| crystal | symmetry | functional | result |
|---|---|---|---|
| Pd4P | I41/a | MACE-MPA-0 (machine-learned potential) | cell volume per atom 15 Å3/atom |
| TiVMo2N4 | P3m1 | r2SCAN+rVV10 | DOS within ~0.4 eV of EF 0.500 states/eV per atom |